First-principles data

| crystal | symmetry | functional | rigidity modulus [GPa] | elastic modulus [GPa] |
|---|---|---|---|---|
| rhombohedral MgV2F12 | R-3, no. 148 | r2SCAN+U+rVV10 | 18 | 43 |
| CsIn4As3Se2 | P-4m2 | r2SCAN+rVV10 | 22 | 56 |
| cubic CuZn4S4Br | P213, no. 198 | r2SCAN meta-GGA | 27 | 70 |
| monoclinic ordered TiTa0.5Nb0.5C2 | P2/c, no. 13 | r2SCAN meta-GGA | 220 | 528 |
| triclinic K9HC13O(OH)8 | P-1, no. 2 | r2SCAN+rVV10 | 20 | 50 |
| monoclinic KBa3ZnTa3N8 | P21/c, no. 14 | r2SCAN meta-GGA | 36 | 93 |
| Cs2Na2Bi2TeS3 | Pc | r2SCAN+rVV10 | 7 | 17 |
| tetragonal SmSn2O3Cl | P4/nmm, no. 129 | r2SCAN+rVV10 | 38 | 92 |
| orthorhombic Tl2HfO3 | Pnma, no. 62 | r2SCAN meta-GGA | 13 | 31 |
| triclinic Sr2FeCrO8 | P-1, no. 2 | r2SCAN meta-GGA | 28 | 73 |
| Gd2GaTaO7 | Imma | r2SCAN meta-GGA | 98 | 252 |
| orthorhombic Li3Cd2SbO6 | Fddd, no. 70 | r2SCAN meta-GGA | 53 | 135 |
| Tb6ThSe8 | Cmmm | r2SCAN meta-GGA | 38 | 96 |
| Lu7AgGe4O20 | P1 | r2SCAN meta-GGA | 53 | 133 |
| rhombohedral ZnAu3O4 | R-3m, no. 166 | r2SCAN+rVV10 | 16 | 46 |
| Re6GaAs13 | R3m | r2SCAN meta-GGA | 120 | 294 |
| rhombohedral CaGa2Sb2 | R-3m, no. 166 | r2SCAN+rVV10 | 31 | 78 |
| AgFe2F7 | P-1 | r2SCAN meta-GGA | 27 | 71 |
| hexagonal Tl3PO4 | P63, no. 173 | r2SCAN+rVV10 | 14 | 34 |
| tetragonal Li6Cu4MgZn4Si5S20 | I-4, no. 82 | r2SCAN meta-GGA | 28 | 74 |
| rhombohedral Ti4C3N | R-3m, no. 166 | DFT-LDA | 219 | 526 |
| NaMgZnBeScSe5 | R3m | r2SCAN meta-GGA | 25 | 65 |
| Hf9W4S | P63/mmc | r2SCAN meta-GGA | 47 | 126 |
| tetragonal Sc3S4 | I4/mmm, no. 139 | r2SCAN meta-GGA | 60 | 148 |
| trigonal Sr4Sn5As6 | P3m1, no. 156 | r2SCAN+rVV10 | 21 | 55 |
| Li3Cd28VSe32 | P-42m | r2SCAN meta-GGA | 14 | 37 |
| monoclinic CuMoO4 | P21/m, no. 11 | r2SCAN+rVV10 | 33 | 82 |
| tetragonal Fe2Co4IrPt8Al | P4/mmm, no. 123 | r2SCAN meta-GGA | 105 | 272 |
| Mg3Cu3Ga8 | Immm | r2SCAN meta-GGA | 36 | 95 |
| ScCoSi | P-62m | r2SCAN meta-GGA | 78 | 194 |
| V3O7 | Cc | r2SCAN+rVV10 | 77 | 196 |
| tetragonal Nb5Sb4 | I4/m, no. 87 | r2SCAN meta-GGA | 51 | 131 |